Simulation summary

TiNbCN (P-6m2)
functional: r2SCAN
phonon contribution to the basal-plane electrical resistivity at 300 K: 43.65 μΩ-cm
c-axis resistivity due to electron-phonon scattering at 300 K: 67.28 μΩ-cm
λ<sub>e</sub>-ph: 0.606
electronic mean free path ℓ at 300 K: 3.100 nm

AuZn (Pmma)
functional: PBEsol
ΔE<sub>f</sub>: -0.2 eV per atom
expt.: AuZn (Pm-3m): formation enthalpy = -46.1 kJ/mol (298 K)

monoclinic Cd3SSeTe (Cm)
functional: SevenNet-0 (machine-learned potential)
lowest zone-center optical phonon frequency (negative if imaginary): 39.46 1/cm

Cs2GaF5 (P4/mmm)
functional: r2SCAN
static dielectric constant κ: 6

Bi<sub>4</sub>S<sub>4</sub>I<sub>3</sub>Cl (P3m1)
functional: r²SCAN+D3(BJ)
volumetric mass density: 5.949 g cm⁻³
mean nearest-neighbour distance: 2.871 angstrom
lattice parameter a: 8.212 angstrom
c-axis length: 6.597 angstrom
mean separation ⟨d⟩ between chlorine and its 3 closest neighbors: 2.926 angstrom
mean separation ⟨d⟩ between iodine and its 3 closest neighbors: 3.224 angstrom

VTaNb<sub>2</sub>C<sub>2</sub> (Cm)
functional: r²SCAN+SOC
computed E<sub>gap</sub>: 0.0 eV

OsSi<sub>4</sub>As<sub>4</sub> (P1), cell parameters taken from OsSi<sub>4</sub>P<sub>4</sub>
functional: PBE0+SOC
computed E<sub>gap</sub>: 2.5 eV

YCoAl2 (Cmcm)
functional: LAK
average DOS within approximately ±0.2 eV of the Fermi level: 0.713 states/eV per atom

fluorite CaF<sub>2</sub>, +1.5% strain along [110], no Poisson relaxation
functional: WC
computed E<sub>gap</sub>: 7.2 eV
expt.: unstrained CaF2 (Fm-3m): band gap = 11.92 eV

Cs2TlInCl4 (P2/m)
functional: PBEsol
remark: without LO-TO splitting
highest-frequency Γ mode without LO–TO splitting: 143 1/cm

GaBNP (P3m1)
functional: WC
effective mass of electrons: 0.23 mₑ

Ir<sub>2</sub>RuW (Ama2)
functional: HSE03+SOC
computed E<sub>gap</sub>: 0.0 eV

MgInAlO4 (R3m), -1% uniaxial strain along [0001]
functional: r2SCAN
strain averaged over the two transverse directions: 0.301 %

Cu6MgAl (Fm-3m), on the lattice of Pt6MgAl
functional: PBEsol
remark: without LO-TO splitting
highest-frequency Γ mode without LO–TO splitting: 247 1/cm

MgTiAuAg (F-43m)
functional: r2SCAN
λ<sub>e</sub>-ph: 0.324
electronic mean free path ℓ at 300 K: 5.407 nm

MgGe<sub>2</sub>S<sub>2</sub>Se (I4/mmm)
functional: r2SCAN
hole eff. mass (directional harmonic avg.): 0.103 mₑ
optical transition energy (median): 2.470 eV